Computed values

Within RPBE//r²SCAN+rVV10, the reaction O-GaCl2* + H → O-GaCl* + HCl (ligand's removal by a hydrogen atom; following O-H* + GaCl3 → O-GaCl2* + HCl; the grafted Ga is bonded to one O and one OH of the surface) on α-cristobalite SiO2(101) with 4.9 single silanols per nm² (1.63 nm² cell) (remark: not checked against measurements) is found to have a transition-state energy relative to the adsorbed state of 0.16 eV, an apparent activation energy (TS relative to the separated reactants) of 0.22 eV, an E_a,rev (from adsorbed products) of 0.74 eV and an overall barrier height, largest energy difference between any state and a later, higher one, counting desorption of 0.22 eV.
The etch step (*Ge)3GeBr + HF(g) → (*Ge)2GeBrF + *GeH (HF breaking the Ge-Ge back bond) on Ge(111), with one Br on each top Ge atom (1.25 nm² cell) was studied in r²SCAN+rVV10 (remark: this method missed its lab check on barriers; a higher saddle may lie on the way; other bonds change too), where its intrinsic activation barrier (referenced to the adsorbed reactants) equals 2.74 eV, its E(TS) − E(separated reactants) equals 2.52 eV and its effective barrier (largest energy rise from an earlier to a later state along the pathway) equals 2.74 eV.
Within RPBE//r²SCAN+rVV10, the reaction GeH3Cl(g) → GeH3* + Cl* (dissociative adsorption; the two halves go to facing atoms of two dimer rows) at whichever two nearby dimer atoms give the lowest path (bare Si and bare Si) on bare Si(001)-2×1 surface (2.36 nm² surface cell) (remark: r2SCAN+rVV10 missed its lab check on barriers; a state with two lone dangling bonds may have a lower, spin-polarized form; the saddle may be that of another motion) is found to have a transition-state energy relative to the adsorbed state of 0.00 eV.
Within RPBE//r²SCAN+rVV10, the reaction N-H* + B(OEt)3 → N-B(OEt)2* + EtOH (first ligand exchange) on β-Si3N4(0001) with 6.0 NH2 and 6.0 NH per nm² (1.50 nm² cell) (remark: r2SCAN+rVV10 missed its lab check on barriers) is found to have a transition-state energy above the adsorbed reactants of 1.58 eV, a ΔE‡ relative to separated reactants of 1.99 eV, an activation barrier for the reverse reaction, starting from the adsorbed products of 1.10 eV and a largest energy rise from any state to any later state along the reaction coordinate, including product desorption of 1.99 eV.
The reaction O-H* + O-Hf(NMe2)3* → (O)2Hf(NMe2)2* + HNMe2 (later ligand exchange; following O-H* + Hf(NMe2)4 → O-Hf(NMe2)3* + HNMe2; the grafted Hf is bonded to one O and one OH of the surface) on amorphous Ta2O5 with a surface OH concentration of 4.7 per nm² (1.27 nm² surface cell) was studied in ωB97M-V//r²SCAN+rVV10 (remark: r2SCAN+rVV10 missed its lab check on barriers; one patch of a glass that a learned potential made; the starting surface has a lower form), where its E_a from the start of the path equals 0.90 eV and its E_a,rev (from adsorbed products) equals 1.33 eV.
The ligand transfer O* + SF4 → O-SF3* + F*, which hands F to a top La atom (originally bonded to 6 O) on bare hexagonal La2O3(0001) (1.20 nm² cell) was studied in r²SCAN+rVV10 (remark: not checked against measurements), where its ΔE‡ relative to the adsorbed state equals 0.01 eV, its energy of the transition state relative to the isolated reactants equals -1.48 eV and its reverse reaction barrier equals 0.40 eV.
Within r²SCAN+rVV10, the reaction Si3H8(g) → Si2H5* + SiH3* (dissociative adsorption; Si2H5 goes to the Ge atom and SiH3 to the Sn atom) at the two atoms of one dimer (bare Ge and bare Sn) on otherwise H-terminated Ge(001)-(2×1) (2.56 nm² surface cell) (remark: this method missed its lab check on barriers; one fragment hasn't reached its own site) is found to have a transition-state energy relative to the adsorbed state of 0.37 eV, an apparent activation energy (TS relative to the separated reactants) of -0.22 eV and an overall reaction barrier, maximum energy rise from any state to a subsequent state of 0.37 eV.
Within r²SCAN+rVV10, the reaction O-AlMeCl* + O3 → O-AlCl(CH2-OOOH)* (oxidant's insertion; following O-H* + AlMe2Cl → O-AlMeCl* + CH4; the grafted Al is bonded to one O and two OH of the surface) on hydroxylated α-Al2O3(0001), with 15.3 bridging OH per nm² (1.37 nm² cell) (remark: not checked against measurements; a barrierless path may exist; one determinant describes ozone poorly) is found to have a transition-state energy relative to the adsorbed state of 0.33 eV, an apparent activation energy (TS relative to the separated reactants) of -0.20 eV, an E_a,rev of 2.10 eV and an overall reaction barrier, maximum energy rise from any state to a subsequent state of 0.33 eV.
Within rev-vdW-DF2//r²SCAN+rVV10, the reaction O-H* + ZrBr4 → O-ZrBr3* + HBr (first ligand exchange) on hydroxylated monoclinic HfO2(-111), with 2.3 terminal OH and 2.3 bridging OH per nm² (1.31 nm² supercell) (remark: r2SCAN+rVV10 missed its lab check on barriers; a barrierless path may exist; a higher saddle may lie on the way; a lower path may exist; other bonds change too) is found to have a transition-state energy above the adsorbed reactants of 1.24 eV, a ΔE‡ relative to separated reactants of -1.34 eV and an activation barrier for the reverse reaction, starting from the adsorbed products of 0.28 eV.
Within rev-vdW-DF2//r²SCAN+rVV10, the etch step *W + *OH + HF(g) → *W-F + H2O(g) (HF turning OH into H2O; once the site has reacted with 1 HF) on unmodified (001) face of monoclinic-phase WO3 (1.08 nm² surface cell) (remark: not checked against measurements; the barrier may be largely the molecule's release from another site) is found to have a ΔE‡ relative to the adsorbed state of 0.04 eV, an energy of the transition state relative to the isolated reactants of -0.70 eV and a reverse activation barrier relative to the adsorbed products of 0.08 eV.
The etch step CHF3(g) → CHF2 (on 3 Re) + F (on 1 Re) (CHF3 breaking its C-F bond) on clean Re(0001) surface (1.05 nm² surface cell) was studied in rev-vdW-DF2//r²SCAN+rVV10 (remark: not checked against measurements; a lower path may exist), where its ΔE‡ relative to the adsorbed state equals 1.40 eV, its energy of the transition state relative to the isolated reactants equals 1.25 eV, its reverse reaction barrier equals 1.70 eV and its overall activation energy, taken as the largest climb from any state to a later one equals 1.40 eV.
The reaction O-Ti(NMe2)3* + O3 → O-Ti(NMe2)2(NMeCH2-OOOH)* (oxidant's insertion; following O-H* + Ti(NMe2)4 → O-Ti(NMe2)3* + HNMe2; the grafted Ti is bonded to one O of the surface) on hydroxylated TiO2 (anatase) (001), 4.7 terminal OH/nm^2 (1.28 nm² surface cell) was studied in RPBE//r²SCAN+rVV10 (remark: not checked against measurements; an electron probably moves on adsorption; one determinant describes ozone poorly; the starting surface has a lower form; the surface has already gained unpaired spins), where its highest minimum-to-saddle barrier equals 0.10 eV and its overall reaction barrier, maximum energy rise from any state to a subsequent state equals 0.48 eV.